PBEsol predicts that P42/nmc HfO2 containing 3.12 cation% Sr, compensating O vacancies on 1.56% and further uncompensated O vacancies on 3.12% of the O sites (stress-free, one quasi-random Hf31SrO61 cell) (remark: the same calculation in r2SCAN+rVV10 missed its lab check; the tetragonal cell is distorted, and is tetragonal only on average) has a ΔE relative to the polar Pca2_1 phase of 34.5 meV per formula unit. PBEsol gives antipolar orthorhombic (Pbca) HfO2 with Sc on 6.25% of the cation sites and H on 3.12% of the anion sites (stress-free, one quasi-random Hf30Sc2O62H2 cell) (remark: not checked against measurements) a ΔE relative to the polar Pca2_1 phase of -14.8 meV per formula unit. r2SCAN+rVV10 gives antipolar orthorhombic (Pbca) Hf0.25Zr0.75O2 with Sr on 3.12% of the cation sites and compensating vacancies on 1.56% of the O sites (stress-free, one quasi-random Zr24Hf7SrO63 cell) (remark: not checked against measurements) a ΔE relative to the polar Pca2_1 phase of -14.6 meV per formula unit. PBEsol gives Sr/Ta co-doped tetragonal ZrO2 (P42/nmc) with 3.12% Sr and 6.25% Ta on the cation sites (stress-free, one quasi-random Zr29Ta2SrO64 cell) (remark: the same calculation in r2SCAN+rVV10 missed its lab check) a ΔE relative to the polar Pca2_1 phase of 21.3 meV per formula unit. r2SCAN+rVV10 gives orthorhombic Pbca (antipolar) Hf0.5Zr0.5O2 doped with Si at a 6.25% cation-site fraction and made O-deficient by uncompensated vacancies on 1.56% of O sites (stress-free, one quasi-random Hf15Zr15Si2O63 cell) (remark: not checked against measurements) a ΔE relative to the polar Pca2_1 phase of 22.2 meV per formula unit. HSE06 on r2SCAN+rVV10 geometries predicts that Hf0.75Zr0.25O2 in the orthorhombic Pbcn structure with 6.25% Gd on the cation sublattice and 1.56% charge-compensating vacancies on the O sublattice (stress-free, one quasi-random Hf23Zr7Gd2O63 cell) (remark: not checked against measurements) has a ΔE relative to the polar Pca2_1 phase of 43.7 meV per formula unit. PBEsol gives (La, P) co-doped monoclinic Hf0.5Zr0.5O2 (P21/c) with 6.25% La and 6.25% P on the cation sites (stress-free, one quasi-random Hf14Zr14La2P2O64 cell) (remark: not checked against measurements; the polar phase is strongly distorted; a more distorted form of the stress-free polar phase is lower) a ΔE relative to the polar Pca2_1 phase of -65.1 meV per formula unit. PBEsol predicts that antipolar o-HfO2 (Pbca) with 3.12% of cation sites occupied by Si and 3.12% by Ce (stress-free, one quasi-random Hf30SiCeO64 cell) (remark: not checked against measurements) has a ΔE relative to the polar Pca2_1 phase of -0.4 meV per formula unit.